rev-vdW-DF2//r2SCAN+rVV10 gives MoO2Cl2 adsorbed on a full inhibitor layer of 1-octanethiol (bound by OctSH → C8H17S* + ½ H2; 5.6 per nm²) on bare TiN(100) (1.78 nm² cell) (remark: not checked against measurements; its electronic state is in doubt) an energy of molecular adsorption, with negative values meaning bound of -0.30 eV. optB88-vdW//r2SCAN+rVV10 predicts that the reaction Co(C5H5)(CO)* + H2 → CoH(CO)* + CpH on amorphous Si3N4 with 4.3 NH2 and 4.3 NH per nm², carrying the product of CoCp(CO)2 → Co(C5H5)(CO)* + CO (1.16 nm² cell) (remark: not checked against measurements; a spin crossing wasn't calculated; its edge-sharing tetrahedra may be unusually reactive; one patch of a glass that a learned potential made; the precursor's own reaction is doubtful; the reference surface relaxed to a lower form; the slab has a lower form) has a TS energy relative to separated reactants of 1.58 eV. transition-state theory on rev-vdW-DF2//r2SCAN+rVV10 predicts that the reaction N-H* + RuO4 → N-RuO3(OH)* (with one of the surface's N pulled off it and onto the Ru in the product's settled form) on amine-functionalized monoclinic HfO2(001) bearing 3.8 bridging NH2 and 3.8 bridging OH groups per square nanometer (1.06 nm² cell, gas at 10 Pa) (remark: this method missed its lab check on sticking probabilities; includes a rearrangement of the surface; the product can fall back, so it assumes a further step that takes 1 s; the slab has a lower form) has a log10(r_net / s⁻¹) per site at 150 °C, competing reactions neglected of -9.0, a log10(r_net / s⁻¹) per site at 250 °C, competing reactions neglected of -7.2, a log10(r_net / s⁻¹) per site at 350 °C, competing reactions neglected of -7.2 and a log10(r_net / s⁻¹) per site at 450 °C, competing reactions neglected of -7.8. transition-state theory on rev-vdW-DF2//r2SCAN+rVV10 predicts that the reaction Ru(EtCp)2 → C14H17Ru* + H* (by C-H scission, with the H going to the surface's O; Ru(EtCp)2 = bis(ethylcyclopentadienyl)ruthenium) at a full inhibitor layer of (dimethylamino)trimethylsilane (bound by SiMe3(NMe2) → SiC3H9* + C2H6N*; 1.1 per nm²) on (2×2)-O/Ru(0001) with 1/4 ML of O at hcp sites (1.76 nm² cell, gas at 10 Pa) (remark: not checked against measurements; from a constrained structure, not a true saddle; the inhibitors move aside, over an unknown barrier; with estimated vibrations) has a log10 of the surface reaction rate constant relative to the adsorbed state, k in s⁻¹, T = 250 °C of -7.6. transition-state theory on r2SCAN+rVV10 gives bis(acetylacetonato)dioxomolybdenum adsorbed on a full inhibitor layer of aniline (bound by aniline → C6H6N* + ½ H2; 2.7 per nm²) on clean W(110) (1.48 nm² cell) (remark: not checked against measurements; with estimated vibrations) an Arrhenius activation energy of molecular desorption at 250 °C of 3.26 eV, a log10 of the prefactor of molecular desorption in s⁻¹ at 250 °C of 22.9, a 150 °C rate constant for desorption as the intact molecule, as log10(k/s⁻¹) of -16.0, a 250 °C rate constant for desorption as the intact molecule, as log10(k/s⁻¹) of -8.5 and a 350 °C rate constant for desorption as the intact molecule, as log10(k/s⁻¹) of -3.5. ωB97M-V//r2SCAN+rVV10 predicts that the reaction Mo(PhEt)(PhEt·H)* + H2 → MoH(PhEt)* + PhEt·H2 on methylated amorphous SiO2 (a model of SiOCH), with 2.8 Si-CH3 and 1.4 OH per nm², carrying the product of O-H* + Mo(PhEt)2 → O-Mo(PhEt)(PhEt·H)* (1.45 nm² cell) (remark: not checked against measurements; one patch of a glass that a learned potential made; the precursor's own reaction is doubtful; the slab may have a lower form) has a ΔE_rxn (separated reactants → adsorbed products) of 0.74 eV, a reaction energy including product desorption, relative to the separated reactants of 1.07 eV and a desorption energy E_des of the gas-phase product of 0.33 eV. rev-vdW-DF2//r2SCAN+rVV10 predicts that tricarbonyl(trimethylenemethane)ruthenium adsorbed on a full inhibitor layer of 3-hexyne (bound by hexyne + H* → C6H11*; 2.7 per nm²), less one molecule per cell, on a-WO3 surface (4.1 OH nm⁻²) representing the native oxide of tungsten (1.46 nm² cell) (remark: not checked against measurements; one patch of a glass that a learned potential made) has an energy of molecular adsorption, with negative values meaning bound of -0.59 eV. transition-state theory on r2SCAN+rVV10 predicts that the reaction [C4H9S]* + Ru(EtCp)2 → EtCp* + [C4H9S]Ru(EtCp) (Ru(EtCp)2 = bis(ethylcyclopentadienyl)ruthenium) at a full inhibitor layer of butanethiol (bound by BuSH + OH* → C4H9S* + H2O; 3.8 per nm²), less one molecule per cell, on disordered RuO2 layer on Ru(0001), with 3.8 OH per nm² (a model of ruthenium's native oxide) (1.57 nm² cell, gas at 10 Pa) (remark: not checked against measurements; from a constrained structure, not a true saddle; its electronic state is in doubt; one patch of a glass that a learned potential made; the reference layer relaxed to a lower form; with estimated vibrations) has a log10(r_net / s⁻¹) per site at 150 °C, competing reactions neglected of -33.6, a log10(r_net / s⁻¹) per site at 250 °C, competing reactions neglected of -26.3 and a log10(r_net / s⁻¹) per site at 350 °C, competing reactions neglected of -21.4. transition-state theory on rev-vdW-DF2//r2SCAN+rVV10 predicts that the reaction Ru(EtCp)2 → C14H17Ru* + H* (by C-H scission; Ru(EtCp)2 = bis(ethylcyclopentadienyl)ruthenium) at a full inhibitor layer of butyltrihydroxysilane (bound by Si(nBu)(OH)3 → SiC4H11O3* + ½ H2; 5.4 per nm²), less one molecule per cell, on clean Cu(111) (1.48 nm² cell, gas at 10 Pa) (remark: not checked against measurements; a higher saddle may lie on the way; an unconfirmed saddle; the inhibitors move aside, over an unknown barrier; the reference layer relaxed to a lower form; with estimated vibrations) has an Arrhenius activation energy of the surface reaction starting from the adsorbed state at 250 °C of 2.96 eV, a log10 of the surface reaction rate constant relative to the adsorbed state, k in s⁻¹, T = 250 °C of -14.6, a common logarithm of the rate coefficient for the reverse process (per second) at 250 °C of 11.5 and a log10 of the reactive sticking coefficient at 250 °C of -29.3. transition-state theory on rev-vdW-DF2//r2SCAN+rVV10 predicts that the reaction MoH2(C5H5)* + H2 → MoH3(C5H5)* + H* (with that H on an atom that held the fragment) on amorphous Al2O3 with 7.2 OH per nm², carrying the product of O-H* + MoCp2H2 → O-MoH2(C5H5)* + CpH (1.11 nm² cell, gas at 10 Pa) (remark: not checked against measurements; one patch of a glass that a learned potential made; the product can fall back, so it assumes a further step that takes 1 s; the slab has a lower form) has a log10(r_net / s⁻¹) per site at 150 °C, competing reactions neglected of -19.1, a log10(r_net / s⁻¹) per site at 250 °C, competing reactions neglected of -17.5, a log10(r_net / s⁻¹) per site at 350 °C, competing reactions neglected of -16.4 and a log10(r_net / s⁻¹) per site at 450 °C, competing reactions neglected of -15.6. transition-state theory on optB88-vdW//r2SCAN+rVV10 predicts that MoCl5 adsorbed on a full inhibitor layer of butyltrihydroxysilane (bound by Si(nBu)(OH)3 → SiC4H11O3* + ½ H2; 5.2 per nm²), less one molecule per cell, on clean Mo(110) (1.54 nm² cell, gas at 10 Pa) (remark: not checked against measurements; each molecule is taken to wait as the bound ion; the adsorbed precursor is ionized, so this holds only at about one per cell; the reference layer relaxed to a lower form; with estimated vibrations) has a log10 of the equilibrium fractional coverage by the intact molecule at 400 °C, ignoring reactions of -0.9. transition-state theory on r2SCAN+rVV10 predicts that the reaction [C4H9S]* + MoO2Cl2 → Cl* + [C4H9S]MoO2Cl at a full inhibitor layer of butanethiol (bound by BuSH + NH2* → C4H9S* + NH3; 3.4 per nm²) on NH2/H-terminated Si(100)-(2×1) (one of each per dimer, all NH2 on the same side of the dimer row) (1.18 nm² cell, gas at 10 Pa) (remark: not checked against measurements; an unconfirmed saddle; with estimated vibrations) has an Arrhenius activation energy of the surface reaction starting from the adsorbed state at 400 °C of 1.25 eV, a log10 of the frequency factor for reaction of the adsorbed molecule in s⁻¹ at 400 °C of 10.4, a log10 of the surface reaction rate constant relative to the adsorbed state, k in s⁻¹, T = 400 °C of 1.0, a common logarithm of the rate coefficient for the reverse process (per second) at 400 °C of 2.5 and a log10 of the reactive sticking coefficient at 400 °C of -13.4. ωB97M-V//r2SCAN+rVV10 gives HfCl4 adsorbed on a full inhibitor layer of aniline (bound by aniline + OH* → C6H6N* + H2O; 3.3 per nm²), less one molecule per cell, on hydroxylated hexagonal La2O3(0001), with 10.0 OH per nm² (1.20 nm² cell) (remark: not checked against measurements; the slab has a lower form; the surface has many forms, and lower ones may exist) an energy of molecular adsorption, with negative values meaning bound of -1.93 eV. r2SCAN+rVV10 gives H2 adsorbed on non-crystalline TiO2 with 4.1 OH groups per square nanometre and Mo(=NtBu)2(NMe2) grafted onto O by dimethylamine elimination between Mo(=NtBu)2(NMe2)2 and a surface O-H group (1.46 nm² cell) (remark: not checked against measurements; one patch of a glass that a learned potential made; the precursor's own reaction is doubtful) an energy of molecular adsorption, with negative values meaning bound of -0.19 eV. transition-state theory on optB88-vdW//r2SCAN+rVV10 predicts that the reaction Hf(NMe2)4 → C8H23HfN4* + H* (by C-H scission; Hf(NMe2)4 = tetrakis(dimethylamido)hafnium) at a full inhibitor layer of ethanol (bound by EtOH → C2H5O* + H*; 5.1 per nm²), less one molecule per cell, on bare C54-TiSi2(001) (1.57 nm² cell, gas at 10 Pa) (remark: not checked against measurements; a lower path may exist; the inhibitors move aside, over an unknown barrier; the slab has a lower form; with estimated vibrations) has an Arrhenius activation energy of the surface reaction starting from the adsorbed state at 250 °C of 1.65 eV, a log10 of the surface reaction rate constant relative to the adsorbed state, k in s⁻¹, T = 250 °C of -7.9 and a log10 of the reactive sticking coefficient at 250 °C of -19.0. transition-state theory on rev-vdW-DF2//r2SCAN+rVV10 gives bis(ethylcyclopentadienyl)ruthenium adsorbed on a full inhibitor layer of acetic acid (bound by AcOH → C2H3O2* + ½ H2; 6.8 per nm²), less one molecule per cell, on clean Co(0001) (1.47 nm² cell, gas at 10 Pa) (remark: not checked against measurements; with estimated vibrations) a log10 of the equilibrium fractional coverage by the intact molecule at 250 °C, ignoring reactions of -9.5. HSE06-D3(BJ)//r2SCAN+rVV10 gives the reaction Ru(PhEt)(Et-chd) → C16H21Ru* + H* (by C-H scission, and then H2O leaves to the gas, taking the surface's OH with it; Ru(PhEt)(Et-chd) = (1-ethyl-1,4-cyclohexadiene)(ethylbenzene)ruthenium) on model of the native oxide film on cobalt, wurtzite CoO(0001) with bridging OH at a surface density of 5.7 nm⁻² (1.40 nm² cell) (remark: r2SCAN+rVV10 missed its lab check on barriers; a lower path may exist; crowded by its periodic images) an activation energy from the adsorbed state of 1.34 eV. transition-state theory on rev-vdW-DF2//r2SCAN+rVV10 predicts that the reaction MoCl5 → MoCl4* + Cl* at a full inhibitor layer of butylphosphonic acid (bound by BuPO3H2 → PC4H10O3* + ½ H2; 4.8 per nm²), less one molecule per cell, on clean Pt(111) (1.67 nm² cell, gas at 10 Pa) (remark: not checked against measurements; the product can fall back, so it assumes a further step that takes 1 s; the reference layer relaxed to a lower form; with estimated vibrations) has a log10(r_net / s⁻¹) per site at 250 °C, competing reactions neglected of -0.4, a log10(r_net / s⁻¹) per site at 400 °C, competing reactions neglected of -3.3 and a log10(r_net / s⁻¹) per site at 550 °C, competing reactions neglected of -5.2. transition-state theory on r2SCAN+rVV10 predicts that the reaction Ru(tmm)(CO)3 → C7H5O3Ru* + H* (by C-H scission; Ru(tmm)(CO)3 = tricarbonyl(trimethylenemethane)ruthenium) on clean TiC(100) (1.21 nm² cell, gas at 10 Pa) (remark: this method missed its lab check on sticking probabilities; a lower, reacted state exists; the product can fall back, so it assumes a further step that takes 1 s; with estimated vibrations) has a log10(r_net / s⁻¹) per site at 150 °C, competing reactions neglected of -16.9, a log10(r_net / s⁻¹) per site at 250 °C, competing reactions neglected of -14.0, a log10(r_net / s⁻¹) per site at 350 °C, competing reactions neglected of -14.2 and a log10(r_net / s⁻¹) per site at 450 °C, competing reactions neglected of -14.5. transition-state theory on r2SCAN+rVV10 predicts that the reaction Hf(MeCp)2Me2 → Hf(MeCp)2Me* + Me* (Hf(MeCp)2Me2 = dimethylbis(methylcyclopentadienyl)hafnium) on a-MoO3 surface (4.1 OH nm⁻²) representing the native oxide of molybdenum (1.46 nm² cell, gas at 10 Pa) (remark: this method missed its lab check on sticking probabilities; an upper limit; from a constrained structure, not a true saddle; one patch of a glass that a learned potential made; the product can fall back, so it assumes a further step that takes 1 s; with estimated vibrations) has a log10(r_net / s⁻¹) per site at 150 °C, competing reactions neglected of -2.4, a log10(r_net / s⁻¹) per site at 250 °C, competing reactions neglected of -2.3, a log10(r_net / s⁻¹) per site at 350 °C, competing reactions neglected of -2.2 and a log10(r_net / s⁻¹) per site at 450 °C, competing reactions neglected of -3.0. transition-state theory on optB88-vdW//r2SCAN+rVV10 predicts that the reaction MoO2Br* + H2 → MoHOBr(OH)* on amorphous Ta2O5 with 4.7 OH per nm², carrying the product of O-H* + MoO2Br2 → O-MoO2Br* + HBr (1.27 nm² cell, gas at 10 Pa) (remark: not checked against measurements; one patch of a glass that a learned potential made; the precursor's own reaction is doubtful; the reference surface relaxed to a lower form; the slab has a lower form; with estimated vibrations) has a log10 of the surface reaction rate constant relative to the adsorbed state, k in s⁻¹, T = 250 °C of -6.0. transition-state theory on rev-vdW-DF2//r2SCAN+rVV10 (no better than guessing on published processes) gives the initial uptake of MoOCl4 with no inhibitor on bare Mo(110) versus amorphous HfO2 with 6.7 F per nm² (precursor at 10 Pa) (remark: this method missed its lab check on sticking probabilities; first steps on ideal surfaces, not a film's selectivity; one patch of a glass that a learned potential made; the slab has a lower form; this approach missed its lab check on selectivity; uptake on Mo(110) may be too high; uptake on fluorinated HfO2 may be too low) a log10 of the uptake rate on Mo(110) over that on fluorinated HfO2 at 250 °C of 3.3.